According to PBEsol, the MnP-type NiSi(010) / C11b MoSi2(110) junction (listed from the bottom up, matched at 5:8 surface cells, strained by up to 2.4%, each crystal's close-packed rows turned from the last one's by 2°) (remark: the same calculation in r2SCAN missed its lab check; an idealized interface; a lower structure may exist) has a work of adhesion Wad of the NiSi (lower)/MoSi2 (upper) interface of 3.42 J m-2.

At the RPBE level, the metal stack of fcc Cu(111), 7 atomic planes of hexagonal close-packed Ti(0001), and fcc Cu(111) (bottom layer first, near-coincidence cell with 4, 3 and 4 surface unit cells, strain no more than 0.4%, twist angles between neighbouring crystals' close-packed directions θ1 = 30°, θ2 = 30°, leads mutually twinned) (remark: the same calculation in r2SCAN missed its lab check; an idealized interface) shows an adhesion energy between the titanium layer and the upper copper of 2.74 J m-2.

According to RPBE, the junction with 7 monolayers of bcc Mo(110) between two fcc Cu(111) electrodes (layers given from bottom to top, coincidence supercell of 10:8:10 surface cells, strain ≤ 1.1%, close-packed directions rotated by 6° then 6° from one crystal to the next, both leads in the same orientation) (remark: the same calculation in r2SCAN missed its lab check; an idealized interface) has an adhesion energy between the molybdenum layer and the upper copper of 2.84 J m-2.

At the r²SCAN+rVV10 level, the fcc Rh(111) / one sheet of 2H-MoS2 / fcc Rh(111) junction (listed from the bottom up, matched at 4:3:4 surface cells, strained by up to 1.3%, each crystal's close-packed rows turned from the last one's by 30° then 30°, the two leads twinned, taking the sheet's zigzag rows) (remark: the same calculation in r2SCAN missed its lab check; an idealized interface; it has moments that may be an artifact) shows a work of adhesion (between the 2H-MoS2 and the upper Rh) of 1.72 J/m².

According to r2SCAN, the Mo(110)/PdAl(001) contact (bcc Mo, B20 PdAl) (bottom-to-top order, 20:6 surface-cell match, maximum strain 0.9%, 5° twist between close-packed rows of successive crystals) (remark: this method missed its lab check; an idealized interface) has an interfacial work of adhesion, PdAl overlayer on Mo of 2.90 J m-2.

According to RPBE, the fcc Ir(111) / 4 atomic planes of CsCl-type RuAl(110) / fcc Ir(111) junction (listed from the bottom up, matched at 15:8:15 surface cells, strained by up to 2.2%, close-packed rows parallel, the two leads twinned) (remark: the same calculation in r2SCAN missed its lab check; an idealized interface) has a Wa of the upper Ir/RuAl interface of 3.94 J m-2.

At the r²SCAN+rVV10 level, the hcp Ru(0001) / one sheet of h-BN / hcp Ru(0001) junction (listed from the bottom up, matched at 13:16:13 surface cells, strained by up to 1.4%, each crystal's close-packed rows turned from the last one's by 14° then 14°, taking the sheet's zigzag rows) (remark: the same calculation in r2SCAN missed its lab check; an idealized interface; a layer is distorted or partly rebuilt) shows a work of adhesion (between the h-BN and the upper Ru) of 1.02 J/m².

At the PBEsol level, the rock-salt TiC(001) / fcc Ir(111) junction (listed from the bottom up, matched at 11:16 surface cells, strained by up to 1%, each crystal's close-packed rows turned from the last one's by 4°) (remark: the same calculation in r2SCAN missed its lab check; an idealized interface) shows a work of adhesion per unit area for iridium atop TiC of 3.23 J m-2.

According to RPBE, the fcc Ir(111) / L10 TiAl(101) junction (bottom layer first, 4 lower to 2 upper surface cells, strain at most 2.5%, close-packed rows parallel) (remark: the same calculation in r2SCAN missed its lab check; an idealized interface) has an interfacial work of adhesion, TiAl overlayer on Ir of 4.78 J m-2.

According to RPBE, the Si-terminated fluorite NiSi2(111) / 7 atomic planes of Ti-terminated rock-salt TiN(111) / Si-terminated fluorite NiSi2(111) junction (bottom layer first, near-coincidence cell with 7, 12 and 7 surface unit cells, strain no more than 1.9%, twist angles between neighbouring crystals' close-packed directions θ1 = 11°, θ2 = 11°, leads mutually twinned) (remark: the same calculation in r2SCAN missed its lab check; an idealized interface) has a work of adhesion between TiN and upper NiSi2 of 2.84 J m-2.

According to r2SCAN, the coincidence interface of Cu(111) with Ti-terminated TiN(111) (surface cell ratio 4:3, misorientation 30°, ε1 = -2.4% and ε2 = -2.4% in TiN) (remark: this method missed its lab check; an idealized interface) has a work of adhesion, Wad of 3.65 J m-2.

At the PBEsol level, hcp Ru(0001) capped with CsCl-type ScAl(110) (bottom-to-top order, 10:4 surface-cell match, maximum strain 0.9%, 6° twist between close-packed rows of successive crystals) (remark: the same calculation in r2SCAN missed its lab check; an idealized interface) shows an interfacial work of adhesion, ScAl overlayer on Ru of 4.32 J m-2.